Simulation summary

With DD-RSH-CAM, we obtain for a tantalum atom occupying a titanium lattice site in tetragonal barium titanium oxide (remark: the perfect host is probably unstable at 0 K) a distance from the Ta atom to its nearest neighbour, O (charge +1) of 1.89 Å, a displacement of the Ta atom from the lattice site (charge +1) of 0.09 Å, a distance from the Ta atom to its nearest neighbour, O (charge 0) of 1.92 Å and a displacement of the Ta atom from the lattice site (charge 0) of 0.12 Å. Calculations on a tantalum atom occupying a zirconium lattice site in monoclinic HZO (P21) (alloy with an ordered atomic arrangement) with HSE06 yield a distance from the Ta atom to its nearest neighbour, O (charge +1) of 1.92 Å, a displacement of the Ta atom from the lattice site (charge +1) of 0.02 Å, a distance from the Ta atom to its nearest neighbour, O (charge 0) of 2.04 Å, a displacement of the Ta atom from the lattice site (charge 0) of 0.04 Å, a distance from the Ta atom to its nearest neighbour, O (charge -1) of 2.12 Å and a displacement of the Ta atom from the lattice site (charge -1) of 0.06 Å. Calculations on a tantalum atom occupying a silicon lattice site in sinoite (disilicon dinitride oxide) with DD-RSH-CAM (remark: this charge state isn't settled) yield a distance from the Ta atom to its nearest neighbour, O (charge +1) of 1.83 Å, a displacement of the Ta atom from the lattice site (charge +1) of 0.12 Å, a distance from the Ta atom to its nearest neighbour, O (charge 0) of 1.86 Å, a displacement of the Ta atom from the lattice site (charge 0) of 0.22 Å, a distance from the Ta atom to its nearest neighbour, O (charge -1) of 1.90 Å and a displacement of the Ta atom from the lattice site (charge -1) of 0.30 Å. With HSE06, we obtain for a tantalum interstitial defect in anatase titania (remark: this charge state isn't settled) a distance from the Ta atom to its nearest neighbour, O (charge +5) of 1.85 Å, a distance from the Ta atom to its nearest neighbour, O (charge +4) of 1.88 Å and a distance from the Ta atom to its nearest neighbour, O (charge +3) of 2.00 Å. Calculations on Ta on Ce's site in ceria (CeO2) (Fm-3m) with r²SCAN yield a distance from the Ta atom to its nearest neighbour, O (charge +1) of 1.94 Å and a displacement of the Ta atom from the lattice site (charge +1) of 0.02 Å. With r²SCAN, we obtain for a tantalum atom occupying a zirconium lattice site in monoclinic zirconium oxide (P21/c) a distance from the Ta atom to its nearest neighbour, O (charge 0) of 2.00 Å and a displacement of the Ta atom from the lattice site (charge 0) of 0.03 Å. With HSE06, we obtain for a tantalum atom occupying a zinc lattice site in wurtzite zinc(II) oxide (remark: this charge state isn't settled) a distance from the Ta atom to its nearest neighbour, O (charge +3) of 1.86 Å and a displacement of the Ta atom from the lattice site (charge +3) of 0.04 Å. Calculations on a tantalum interstitial defect in ferroelectric orthorhombic hafnium dioxide with HSE06 yield a distance from the Ta atom to its nearest neighbour, O (charge +5) of 1.90 Å, a distance from the Ta atom to its nearest neighbour, O (charge +4) of 1.92 Å, a distance from the Ta atom to its nearest neighbour, O (charge +3) of 1.97 Å, a distance from the Ta atom to its nearest neighbour, O (charge +2) of 2.03 Å, a distance from the Ta atom to its nearest neighbour, O (charge +1) of 2.09 Å and a distance from the Ta atom to its nearest neighbour, O (charge -1) of 2.13 Å.